DFT results

HSE06 hybrid DFT run on Hf on Si's site near the interface of HfO2 on Si(001), 0.4 Å into the amorphous HfO2 from interface 2, the lower (001) face of Si against HfO2, at a site bonded to 2 O + 2 Si (remark: one site in one model; this method missed its lab check) finished: isotropic HFCC (177Hf) of the atom with the largest spin population, charge state -1 = 326.2 MHz